Calculated properties

Formula  Case  Functional  Remark  Result
bare (111)-oriented copper surface  Cl atom (bonded to 3 Cu of the surface; one of 3 alike) of reacted SnCl4 (split into Cl2Sn (on Cu) and 2 × Cl (on Cu)), coverage 1.14 × 10¹⁴ cm⁻²  RPBE ΔSCF on r2SCAN+rVV10 geometries  not checked against measurements; other products may be lower  Cl 2p3/2 binding energy shift relative to Cl bonded to Sn in gas-phase SnCl$_4$ (work function of the adsorbate-free surface added) -3.19 eV
dissociative electron attachment to gas-phase InH$_3$(CO) producing InH$_3$⁻ and CO  -  CCSD(T)//ωB97X-D3(BJ)  not checked against measurements  minimum energy thermochemically required for the reaction at 0 K -0.33 eV